First-principles data

rhombohedral ordered Mg0.5Zn0.5O [No. 166] (+2% biaxial strain in the (0001) plane, other dimensions held) was studied in RPBE, where its reciprocal of the direction-averaged inverse hole effective mass equals 1.285 m_e, its strain energy per atom equals 8.778 meV/atom and its average in-plane stress (tensile positive) equals 6.676 GPa.

Within rev-vdW-DF2, trigonal ordered PtS0.75Se1.25 [No. 156] is found to have a V/N of 19.6 Å^3/atom.